MeCp adsorbed on Sc/Si-terminated ScSi(010) (axes c < a < b) / rev-vdW-DF2 / shortest C–Sc bond length between adsorbate and surface: 2.53 Å / longest carbon-carbon bond length in the adsorbate: 1.50 Å